[rev-vdW-DF2] RuO on Ru(0001) with 23.6 preadsorbed B atoms per nm², surface cell area 1.02 nm² (remark: the surface itself rearranges; the layer has a lower arrangement that the search missed; the search may have missed a lower arrangement of the layer): shortest Ru-B distance (adsorbate Ru, surface B) = 2.01 Å, minimum Ru-Ru bond length between adsorbate and surface = 2.83 Å, shortest O-B distance (adsorbate O, surface B) = 1.27 Å, d(Ru–O) in the adsorbate = 2.12 Å
[rev-vdW-DF2//r2SCAN+rVV10] hydroxyl-covered α-Al2O3(0001) surface bearing 15.3 bridging OH groups nm⁻², reaction O-H* + O-SiCl3* → (O)2SiCl2* + HCl (later ligand exchange; following O-H* + SiCl4 → O-SiCl3* + HCl; the grafted Si is bonded to one O of the surface), 1.37 nm² surface cell (remark: r2SCAN+rVV10 missed its lab check on barriers): forward activation energy = 0.58 eV, barrier for the back reaction of the adsorbed products = 0.28 eV, energetic span δE, max(Ej − Ei) with state j after state i, desorption included = 0.80 eV
[r²SCAN] Σ13 (31-40)[0001] symmetric tilt grain boundary in hcp Os (remark: not checked against measurements): ideal work of separation referenced to relaxed pristine surfaces = 5.83 J/m², bulk cleavage energy on the grain boundary planes = 8.25 J/m²
[HSE06 on r2SCAN geometries] GaAs (gallium monoarsenide) in F-43m, antiphase domain boundary on (110), after in-plane rigid-body translation from the ideal structure, free electron concentration 2×10²⁰ cm⁻³ (remark: not checked against measurements; the cell has little or no gap): fault energy per unit area = 487 mJ/m²
[GGA-PBEsol] vacancy-compensated Fe-doped ZrO2 (monoclinic, P21/c) with 6.25% Fe on cation sites and 1.56% vacancies on O sites, fully relaxed Zr30Fe2O63 supercell, one special quasi-random structure (remark: not checked against measurements): calculated VBM–CBM gap (counting any defect levels) = 0.97 eV
[harmonic transition-state theory on rev-vdW-DF2] surface reaction NbBr2_ads + H_ads → NbBr_ads + HBr_ads on Si-terminated NbSi2(10-12) (remark: this method missed its lab check on barriers; the surface itself rearranges): log10 of the forward rate constant in site⁻¹ s⁻¹ at 200 °C and unit coverages = -4.7, log10 of the forward rate constant in site⁻¹ s⁻¹ at 300 °C and unit coverages = -1.4, log10 of the forward rate constant in site⁻¹ s⁻¹ at 400 °C and unit coverages = 1.0
[transition-state theory on CCSD(T)//PBE0-D3(BJ)] the gas-phase reaction Ti(OMe)4 + H2S → Ti(OMe)3(SH) + MeOH (remark: not checked against measurements; the saddle lies below the separated products; the barrier from the reactants' complex may be much higher): log10 of the rate per molecule in s⁻¹ at a co-reactant partial pressure of 100 Pa and 200 °C = -1.3, log10 of the rate per molecule in s⁻¹ at a co-reactant partial pressure of 100 Pa and 300 °C = -0.6, log10 of the rate per molecule in s⁻¹ at a co-reactant partial pressure of 100 Pa and 400 °C = -0.1
[rev-vdW-DF2] splitting of chemisorbed CH3NH2 into adsorbed CH3NH and a hydrogen adatom on Si-terminated Mo3Si(110) (remark: not checked against measurements): energy of reaction with all species adsorbed separately = 0.13 eV
[r²SCAN] HfO2 (polar orthorhombic Pca2₁) doped with Yb on 6.25% of the cation sublattice and charge-balanced by vacancies on 1.56% of O sites, fully relaxed Hf30Yb2O63 supercell, one special quasi-random structure: mean static dielectric constant at fixed strain = 21.5, static relative permittivity εr along the long axis a at constant strain = 19.0, ε22^S (static) = 23.0, static dielectric constant parallel to the polarization axis c at constant strain = 22.4
[r2SCAN-D4//ωB97X-D3(BJ)] F atom elimination upon electron attachment to isolated HfF3(NH3) yielding HfF2(NH3)⁻ as fragments held weakly together (remark: not checked against measurements): thermodynamic threshold energy at 0 K = 6.78 eV
[LDA] Er-doped, O-deficient anatase TiO2 (2 Er_Ti + 1 V_O in 12 f.u.), most stable of the configurations tested, unstressed, P1 space group, axes in the ideal anatase setting with a ≤ b (remark: not checked against measurements; includes local shifts around the defects): mean Ti polar displacement ⟨ua⟩ = 0.007 Å, mean Ti polar displacement ⟨ub⟩ = 0.012 Å, polar displacement parallel to c averaged over titanium sites = 0.008 Å, ionic polarization calculated from formal charges = 1.3 μC/cm2
[scalar-relativistic CCSD(T)] pair of neutral V and Pb atoms in vacuum, lowest-energy state found, zero impact parameter, as a function of c.m. collision energy (remark: not checked against measurements; lacks spin-orbit coupling, which matters here; less sure, as one determinant describes the pair poorly): closest-approach distance at 10 eV = 1.714 Å
[HSE] α-quartz SiO2 in P3221, H on O's site, with the pure elements as reservoirs (remark: not checked against measurements): defect formation energy with EF halfway between the VBM and CBM = 5.94 eV, defect charge state q (EF at midgap) = 1 e, charge-state +1 formation energy (EF at the VB maximum) = 2.03 eV, charge-state 0 formation energy (EF at the VB maximum) = 7.01 eV, charge-state -1 formation energy (EF at the VB maximum) = 12.27 eV
[rev-vdW-DF2] SiBr2Cl on Si-terminated tetragonal WSi2(112) (remark: this method missed its lab check): formation energy referenced to gas-phase HCl, SiH4, HBr and H2 = -3.59 eV
[r²SCAN] substitutional N on the O site in amorphous In-Zn-O (In:Zn = 1:2), on a fourfold-coordinated O site with Zn (1.95, 1.98 Å) and In (2.17, 2.28 Å) neighbors in the defect-free host (remark: a learned potential made the glass; not checked against measurements, and a related check on crystals missed; a single hole may be bound too weakly; one site in one model; in a larger cell the conduction band may take its electrons): (0/−) level's depth below the conduction band minimum = -0.21 eV, (0/−) level relative to the valence band maximum = 1.14 eV
[PBEsol ΔSCF on r2SCAN+rVV10 geometries] clean C54-TiSi2(001), N atom (bonded to 2 C, and to Si and Ti of the surface) of intact adsorbed pyridine, surface concentration Γ = 0.64 nm⁻² (remark: not checked against measurements; the thin slab distorts; the surface is metastable, as it has a lower form): core-level N 1s binding-energy shift (relative to N bonded to 2 C in gaseous pyridine, after adding the adsorbate-free surface's work function) = -1.90 eV
[rev-vdW-DF2] AlH(CH3) adsorbed on Al-terminated θ-CuAl2(001) precovered with 2.2 acac per nm², 1.83 nm² cell, acac: acetylacetonate (remark: the surface itself rearranges; the layer has a lower arrangement that the search missed): shortest Al-Cu distance (adsorbate Al, surface Cu) = 2.55 Å, minimum Al-Al bond length between adsorbate and surface = 2.69 Å, shortest H-Al distance (adsorbate H, surface Al) = 1.76 Å, d(Al–C) in the adsorbate = 1.97 Å, d(C–H) in the adsorbate = 1.10 Å, d(Al–H) in the adsorbate = 1.74 Å
[HSE] regular Hf-O bond near the interface of monoclinic HfO2(001) on amorphous SiO2, 0.3 Å into the monoclinic HfO2 from interface 1, total charge 0, reaction: Hf-O + H2 → Hf-H + H-O (remark: one path at one site in one model; not checked against measurements): forward reaction barrier = 1.67 eV, activation energy of the reverse reaction = 0.61 eV, reaction energy (negative = exothermic) = 1.06 eV
[optB88-vdW//PBE0-D3(BJ)] the gas-phase reaction CH3CH2CH2CH2CH3 → CH3CH2CH2 + C2H5: enthalpy of reaction at 298 K = 349.0 kJ/mol
[ωB97M-V//ωB97X-D3(BJ)] gas-phase H-loss channel [AlH(PH3)]⁺ → [Al(PH3)]⁺ + H (remark: not checked against measurements): fragmentation energy at 0 K = 1.20 eV
[r2SCAN (VASP)] SiC (carborundum) in P63mc, S substituting for C at the (0001) stacking fault, (4,1) in Zhdanov notation,, 4H polytype, Zhdanov notation read towards the Si face, charge state 0 (remark: the charge may not stay on the guest): ΔV_rel at a site remote from the fault plane = 11.2 Å3
[harmonic transition-state theory on r2SCAN+rVV10//rev-vdW-DF2] elementary step Zn(C2H5)Cl* + * → Zn(C2H5)* + Cl* on Ir(111) (remark: the same calculation in rev-vdW-DF2 missed its lab check on barriers): lg(k_rev/s⁻¹) at 300 °C, site-normalised, unit coverages = 10.0, log10 of the probability of reaction per surface impingement from the gas at 300 °C = 0.0
[r²SCAN] non-crystalline In-Zn oxide of metal composition In:Zn = 1:3, Zn atom (neighbours O at 2.06, 2.06, 2.07, 2.11 and 2.12 Å; H at 2.13 Å; nearest metal Zn at 2.77 Å; 2.13 Å from the defect) at interstitial H (charge 0; as H on metal; nearest metals Zn at 1.7 Å, Zn at 2.1 Å, Zn at 2.8 Å, Zn at 3.0 Å and Zn at 3.1 Å) (remark: a learned potential made the glass; the structure isn't a minimum in HSE06; the isotropic part lacks core polarization; this form is never the stable one in HSE06): a_iso(⁶⁷Zn) = -19.1 MHz, ⁶⁷Zn hyperfine principal value (smallest in magnitude) = -15.8 MHz, zinc-67 principal hyperfine parameter A of intermediate magnitude = -19.5 MHz, principal value of A(⁶⁷Zn) with the largest magnitude = -21.9 MHz
[HSE] interstitial O near the interface of amorphous SiO2 on amorphous InGaZnO4, 0.4 Å into the amorphous InGaZnO4 from interface 2, bonded to 1 O + 1 Si at charge +1, bonded to 1 Si + 1 Zn at charge -2 (remark: one site in one model; the defect moves or rebonds away from this site): total spin magnetisation in charge state -1 = 1 μ_B, O–Si bond length, the shortest bond of the O atom, in charge state -1 = 1.573 Å, atomic charge of O in the intrinsic atomic orbital basis, charge state -1 = -1.08 e, maximum on-site spin moment from Hirshfeld partitioning, on O, charge state -1 = 0.71 μ_B